First-principles data

| Crystal | Symmetry | Theory | Result |
|---|---|---|---|
| KVNiAs2 | #119 | r²SCAN | absolute value of eQV_zz/h at the vanadium nucleus 5.50 MHz; highest NQR transition frequency for V 1.18 MHz; nickel electric field gradient (Vzz) 2.85 ×10²¹ V/m²; η of the EFG at Ni 0.00; absolute value of eQV_zz/h at the nickel nucleus 11.2 MHz; highest NQR transition frequency for Ni 5.59 MHz |
| Rb2SrSn2Te4 | C2/m | r2SCAN+rVV10 shifted to the HSE06 gap | calculated absorption edge offset above Eg 0.22 eV; direct absorption onset at α = 10 μm⁻¹ 1.66 eV; absorption coefficient at 589 nm from direct transitions 26 per μm; ideal PCE at 0.5 μm absorber thickness (direct transitions only) 27.2 % |
| Pd3AgSb8 | R-3 | r²SCAN | 4d-projected local density of states at the Fermi level per eV per palladium atom 0.17; 4d-projected local density of states at the Fermi level per eV per silver atom 0.11; 5s-projected local density of states at the Fermi level per eV per antimony atom 0.049; 5p-projected local density of states at the Fermi level per eV per antimony atom 0.36 |
| LaAlNpO6 | #163 | r2SCAN+U | total magnetic moment per atom 0.1 Bohr magnetons per atom |
| KCeCuCl6 | C2/c | r2SCAN+rVV10 | potassium electric field gradient (Vzz) -0.80 ×10²¹ V/m²; η of the EFG at K 0.25; absolute value of eQV_zz/h at the potassium nucleus 1.16 MHz; highest NQR transition frequency for K 0.587 MHz; copper electric field gradient (Vzz) -11.3 ×10²¹ V/m²; η of the EFG at Cu 0.02 |
| ordered Ba0.5Ca0.5Zn | #123 | r²SCAN | average net Bader charge per Ba atom 1.02 e; average net Bader charge per Ca atom 1.29 e; average net Bader charge per Zn atom -1.15 e |
| ordered ZnTe0.5Se0.5 | #115 | r2SCAN+rVV10 | nearest-neighbour bond length d(Zn–Se) 2.48 Å; nearest-neighbour bond length d(Zn–Te) 2.60 Å |
| Ca2SeAt2 | #166 | r2SCAN shifted to the HSE06 gap + SOC | static index of refraction (electronic only) 2.21; high-frequency dielectric constant 4.90; n(589 nm) 2.35; birefringence in the long-wavelength limit 0.005; birefringence at a wavelength of 589 nm 0.007; direct absorption onset at α = 1 μm⁻¹ 3.04 eV |